Computed values

At the HSE level, a C_N center in disilicon dinitride oxide (Si2N2O) [Cmc21] shows a transition level above valence band (+1/0) of 0.13 eV, a transition level below conduction band (+1/0) of 6.48 eV, a transition level above valence band (0/-1) of 2.68 eV and a transition level below conduction band (0/-1) of 3.92 eV.

At the r²SCAN with HSE06 band edges level, a v_O center in andalusite (Al2SiO5) (4g (0.08, 0.14, 0)) (remark: further charges may be stable) shows a zero phonon line (hole capture at charge +1) of 3.49 eV, a relaxation energy (hole capture at charge +1) of 2.48 eV, a mean phonon energy (hole capture at charge +1) of 54 meV, a lower bound on the Huang Rhys factor (hole capture at charge +1) of 45.7, a classical barrier to nonradiative capture (hole capture at charge +1) of 0.10 eV and an emission peak if radiative (hole capture at charge +1) of 1.02 eV.

According to r²SCAN, a neutral Rb vacancy in Rb2LuSi4O10F [P21/m] (site 2e at 0.08 0.25 0.08, Rb-rich) has a unrelaxed formation energy of 5.99 eV and a change of net moment of 1 μB.

At the r²SCAN with HSE06 band edges level, a v_N center in Ba3Ir(CN)3 [P63/m] shows a unpaired electrons (charge +1) of 0.00, a unpaired electrons (charge 0) of 1 and a unpaired electrons (charge -1) of 0.00.

At the r²SCAN level, hcp technetium(0001) surface [P63/mmc] (Tc-terminated, with Tc beneath) shows a surface energy of 2.3 J/m².

According to r²SCAN, A-type dysprosium sesquioxide(10-11) surface (terminated by half a plane of O, with Dy beneath, from the bulk band edges) (remark: 4f levels left out) has an electron affinity of 1.5 eV.

According to r²SCAN, VCoP(210) surface [Pnma] (P-terminated, with V beneath) has a moment within spheres of topmost atoms (V) of 1.48 μB.

At the r²SCAN+U level, a random substitutional alloy of Gd0.75Ca0.25TiO3 [Pnma] shows a mean nearest neighbour distances (Gd–O) of 2.47 Å and a mean nearest neighbour distances (Ca–O) of 2.51 Å.